First-principles data

We ran r2SCAN+D3(BJ) on ordered Cs0.75Rb1.25Te (space group Pm) (remark: doubtful: it includes the strain energy of another functional's geometry) and found that its energy of mixing from Cs2Te and Rb2Te in the Pnma structure is 13.76 meV/atom.

We ran WC on CsRb7Te4 (space group Pm) (remark: doubtful: it includes the strain energy of another functional's geometry) and found that its energy of mixing from Cs2Te and Rb2Te in the Pnma structure is 7.405 meV/atom.